trigonal Hf3Nb3Al2C4 in P3m1, no. 156 by SevenNet-l3i5 (machine-learned potential) → C44 78.72 GPa, isotropic Poisson ratio (VRH) 0.294, aggregate compressional wave velocity VP 5.716 km s⁻¹, shear sound speed (polycrystalline) 3.090 km s⁻¹, Debye temperature from elastic constants 421.2 K
cubic In2Ge2O7, biaxial ε∥ = -0.5%, (110) plane by PBEsol0 → calculated smallest direct gap 3.797 eV; vs lab value: unstrained In2Ge2O7 (C2/m): band gap = 4.43 eV